DFT results

Crystal & Space group & Case & Theory & Remark & Result \\
\hline
hydroxylated wurtzite ZnO(0001), with 5.6 bridging OH per nm² & - & reaction O-H* + RuO4 → O-RuO3(OH)*, 1.08 nm² cell, gas at 10 Pa & transition-state theory on optB88-vdW//r2SCAN+rVV10 & r2SCAN+rVV10 missed its lab check on sticking probabilities; a higher saddle may lie on the way; includes a rearrangement of the surface; other bonds change too; the path was followed in a higher electronic state; the polar slab has an unscreened field; the product can fall back, so it assumes a further step that takes 1 s & log10 of the site-normalized net reaction rate in s⁻¹ at 150 °C, with competing channels neglected -2.1; log10 of the site-normalized net reaction rate in s⁻¹ at 250 °C, with competing channels neglected -4.1; log10 of the site-normalized net reaction rate in s⁻¹ at 350 °C, with competing channels neglected -5.4; log10 of the site-normalized net reaction rate in s⁻¹ at 450 °C, with competing channels neglected -6.4 \\
α-cristobalite SiO₂(101) surface with 4.9 single silanol groups per nm² & - & band of the C-C stretch of CH bonded to two C and Ru (mixed with the skeletal bend at Ru bonded to five C and two O; the lower in wavenumber of 2 such; one mode per cell) at the reacting site after the step O-H* + RuCp2 → O-Ru(C5H5)* + CpH, 1.6 nm² per periodic cell & rev-vdW-DF2 & not checked against measurements; the product may have lower forms & infrared band strength per cell for out-of-plane polarisation 5.0 km/mol \\
gas-phase ion-pair formation e⁻ + AlMe3(NH3) → AlMe2(NH3)⁺ + CH3⁻ + e⁻ & - & - & CCSD(T)//ωB97X-D3(BJ) & not checked against measurements & Eth (thermochemical, 0 K) 8.53 eV \\
beta-SiC & - & Sb_C & DD-RSH-CAM & this charge state isn't settled & dNN(Sb–Si) at q = +2 2.31 angstrom; antimony displacement from the lattice site in the +2 charge state 0.03 angstrom; dNN(Sb–Si) at q = 0 2.32 angstrom; antimony displacement from the lattice site in the 0 charge state 0.01 angstrom \\
amorphous 5:1:3 indium-gallium-zinc oxide & - & O atom (bonded to 2 In and 2 Zn; 3.35 Å from the defect) at an O vacancy holding one H (charge +1; as H on metal; the missing O was bonded to 2 In and 1 Zn; nearest metals In at 2.1 Å, In at 2.1 Å, Zn at 2.2 Å, In at 3.2 Å and Zn at 3.2 Å) & HSE06 on r2SCAN geometries & such values missed their lab check; a learned potential made the glass & ¹⁷O C_Q 2.40 MHz \\
Ta & Im3̄m, No. 229 & boron hopping between interstitial positions, path: the lowest for long-range travel & r2SCAN & the same calculation in PBEsol missed its lab check & lowest eigenvalue of the saddle-point elastic dipole tensor relative to the orientation-averaged ground state (positive for lattice expansion) -8.0 eV; ΔP2 (ΔP1 ≤ ΔP2 ≤ ΔP3), principal values of the saddle-point elastic dipole minus the orientation-averaged ground-state dipole, positive = expansive 4.0 eV; largest principal value of the saddle-point elastic dipole tensor relative to the orientationally averaged ground-state dipole tensor (positive for lattice expansion) 4.0 eV \\
diamond cubic Si & - & Feᵢ–In_Si center, charge 0, spin 3/2, about C2v symmetry, nucleus: Si with 4 Si at 2.34 to 2.41 Å and 1 Fe at 2.78 Å, 2.78 Å from the atom with the most spin, mean of 4 alike & r2SCAN on HSE06 geometries & the isotropic part lacks core polarization & isotropic ²⁹Si hyperfine parameter A_iso -4.20 MHz; anisotropic ²⁹Si hyperfine constant b (A∥ = a + 2b) 0.66 MHz \\
a-HfO₂ slab with 6.7 surface OH per nm² & - & HfI4 adsorbed on a full inhibitor layer of ethanol (bound by EtOH + OH* → C2H5O* + H2O; 5.9 per nm²), in-plane cell area 1.19 nm² & rev-vdW-DF2//r2SCAN+rVV10 & not checked against measurements; one patch of a glass that a learned potential made & molecular adsorption energy (negative if bound) -0.60 eV \\
TiN(001)/m-HfO₂(010)/TiN(001) (+3.7 O/nm²) & - & Ti atom (bonded to 6 N at 1.87 to 2.42 Å and 1 O at 2.10 Å; bonded to the added N; 0.3 Å outside the electrode's outer plane) at interstitial N (1.7 Å into the monoclinic HfO2(010) from the electrode's outer plane) in a stack & r2SCAN ΔSCF & atoms' shifts narrowly missed their lab check; one small model of the interface; includes a wider rearrangement of the stack & Ti 2p3/2 BE (vs. EF, calibrated to one measured line) 455.86 eV; Ti 2p XPS peak shift on the binding-energy scale, measured from the mean position inside the defect-free electrode 0.89 eV \\
MgO & Fm3̄m, No. 225 & Geᵢ, in the energetically most favorable arrangement on its migration route & r2SCAN & not checked against measurements & algebraically smallest eigenvalue of Pij, the elastic dipole tensor, in the 0 charge state (positive if the crystal expands) 33.4 eV; P2 (q = 0), elastic dipole tensor eigenvalue with P1 ≤ P2 ≤ P3 (positive for expansion) 33.4 eV; elastic dipole tensor, max. principal value (q = 0, > 0 for expansion) 48.7 eV \\
ZnInGaO4 & R3m & Cr on Ga's site, ordered model, charge +1, 2 unpaired electrons, no free-carrier scattering, 1e20 defects/cm³ & PBEsol (partly with r2SCAN force constants) + T-matrix and Boltzmann transport & the same calculation in r2SCAN missed its lab check on dopants that give free carriers; the defect's scattering is probably a little low; leaves out scattering by the defect's spin or reorientation; the real, disordered material conducts heat much less well & mean phonon-defect scattering rate τ⁻¹ at a frequency of 0.5 THz 0.0061 ns⁻¹; mean phonon-defect scattering rate τ⁻¹ at a frequency of 1 THz 0.077 ns⁻¹; mean phonon-defect scattering rate τ⁻¹ at a frequency of 1.5 THz 0.34 ns⁻¹; mean phonon-defect scattering rate τ⁻¹ at a frequency of 2 THz 1.4 ns⁻¹; mean phonon-defect scattering rate τ⁻¹ at a frequency of 3 THz 15 ns⁻¹; mean phonon-defect scattering rate τ⁻¹ at a frequency of 4 THz 13 ns⁻¹ \\
SiH₂Cl₂ on an unpassivated rutile TiO₂(110) surface & - & molecular adsorbate, areal density 0.87 nm⁻² & rev-vdW-DF2//r2SCAN+rVV10 & not checked against measurements; depends on the slab's thickness; at best metastable, as a reacted form is lower in r2SCAN+rVV10 & adsorbate binding energy Eb (more negative = stronger binding) -0.69 eV \\
amorphous In-Ga-Zn oxide (In:Ga:Zn = 1:3:2) & - & In atom (with a share of the trapped electrons; neighbours O at 2.07, 2.18, 2.26 and 2.29 Å; nearest metal Ga at 2.70 Å; 1.71 Å from the defect) at an O vacancy (charge 0; the missing O was bonded to 2 In and 1 Ga; nearest metals Ga at 1.6 Å, In at 1.7 Å, In at 2.2 Å, Zn at 2.7 Å and Ga at 2.7 Å) & r2SCAN ΔSCF & not checked against measurements; a learned potential made the glass & In 3d core-level shift (CLS) from the mean In binding energy in the pristine film 0.07 eV \\
H-elimination step cyclo[C(CH₂)CHCHCHCH]* → cyclo[C(CH)CHCHCHCH]* + H* on an Ir(111) slab & - & - & rev-vdW-DF2 & - & C-H bond length in the transition state (breaking bond) 1.51 angstrom; magnitude of the TS imaginary frequency with the slab atoms held fixed 837 cm^-1; total net Bader charge of the adsorbed species in the TS geometry -0.23 e; zero-point vibrational energy correction to the forward reaction barrier -0.16 eV \\
amorphous In-Ga-Zn oxide (In:Ga:Zn = 2:1:1) & - & In atom (neighbours O at 2.10, 2.15, 2.19, 2.38 and 2.56 Å; H at 1.90 Å; nearest metal In at 3.02 Å; 1.9 Å from the defect) at interstitial H (charge -1; as H on metal; nearest metals In at 1.9 Å, In at 2.0 Å, Ga at 3.2 Å, Ga at 3.3 Å and In at 3.3 Å) & r2SCAN & such values missed their lab check, which had only other elements; a learned potential made the glass; usually not the lowest form at this charge & ¹¹⁵In NMR quadrupolar coupling parameter C_Q -245 MHz; ηQ 0.50 \\
zinc blende AlN with Ca on 25% of the cation sites and Ta on 12.5% of the cation sites & - & stress-free, one quasi-random Al30Ca12Ta6N48 cell & r2SCAN+rVV10 & not checked against measurements & a 4.622 angstrom \\
Mg/W co-substituted Pca2₁ Hf₀.₅Zr₀.₅O₂ (Mg on 3.12% of cation sites, W on 3.12% of cation sites) & - & unstressed, one Hf₁₅Zr₁₅MgWO₆₄ special quasi-random structure, single-domain, long axis labelled 1, positive 3 along the polarization relative to the fluorite parent phase & r2SCAN+rVV10 & not checked against measurements & piezoelectric stress constant e33 -1.60 C m⁻²; piezoelectric stress constant e31 -2.02 C m⁻²; piezoelectric stress constant e32 -1.71 C m⁻²; piezoelectric stress constant e15 -0.32 C m⁻²; piezoelectric stress constant e24 0.66 C m⁻² \\
free-standing (011) slab of polar orthorhombic (Pca21) ZrO₂ with 8 cation layers & - & c as the polar axis, uptake of 5 H₂O per surface in a 38 Å² cell & r2SCAN+rVV10 & not checked against measurements & ratio of mid-film to bulk polar displacement along the bulk polar direction 65 %; magnitude of the cation off-centring relative to the anions, parallel to the surface, at the centre of the film 0.197 angstrom; polar cation shift u⊥ w.r.t. anions (film center, toward the + face) 0.069 angstrom \\
amorphous In-Ga-Zn oxide (In:Ga:Zn = 2:3:1) & - & Ga atom (bonded to 5 O; 2.76 Å from the defect) at an O vacancy holding one H (charge +1; as H on metal; the missing O was bonded to 1 In and 2 Ga; nearest metals Ga at 1.7 Å, In at 2.0 Å, Ga at 2.8 Å, Ga at 2.9 Å and Ga at 3.3 Å) & HSE06 on r2SCAN geometries & such values missed their lab check; a learned potential made the glass & ⁷¹Ga C_Q -17.0 MHz \\
NO adsorbed on the Al-terminated RuAl(100) surface & - & - & r2SCAN+rVV10//rev-vdW-DF2 & the same calculation in rev-vdW-DF2 missed its lab check on binding energies & harmonic free energy of adsorption at 10 Pa and 200 °C -1.94 eV; harmonic free energy of adsorption at 10 Pa and 300 °C -1.68 eV; harmonic free energy of adsorption at 10 Pa and 400 °C -1.42 eV \\
amorphous 1:2:1 indium-gallium-zinc oxide & - & Zn atom (bonded to 5 O at 1.96 to 2.19 Å), undefected host, quenched structure no. 2 & LAK on r2SCAN geometries & such values missed their lab check; a learned potential made the glass & ⁶⁷Zn C_Q -23.2 MHz \\
gaseous MoFCl & - & name: chlorofluoromolybdenum & ωB97M-V//ωB97X-D3(BJ) & - & energy change of the cation on relaxation from the neutral geometry -0.17 eV; energy of the optimised anion relative to the vertically formed anion -0.72 eV \\
gas-phase reaction W(iBu)Cl5 → WCl5 + iBu & - & - & a collision-limit estimate on r2SCAN-D4//PBE0-D3(BJ) & not checked against measurements; spin-orbit coupling is treated only roughly & log10 k∞ (s⁻¹), upper bound, 200 °C 10.9; log10 k∞ (s⁻¹), upper bound, 300 °C 12.6 \\
bare W(110) & - & WCl5 adsorbed on a full inhibitor layer of (dimethylamino)trimethylsilane (bound by SiMe3(NMe2) → SiC5H14N* + ½ H2; 2.0 per nm²), less one molecule per cell,, 1.48 nm² cell & transition-state theory on rev-vdW-DF2//r2SCAN+rVV10 & not checked against measurements; with estimated vibrations & activation energy for molecular desorption from the Arrhenius equation at 400 °C 6.10 eV; log10 of the molecular desorption rate constant in s⁻¹ at 250 °C -41.3; log10 of the molecular desorption rate constant in s⁻¹ at 400 °C -28.1; log10 of the molecular desorption rate constant in s⁻¹ at 550 °C -19.8 \\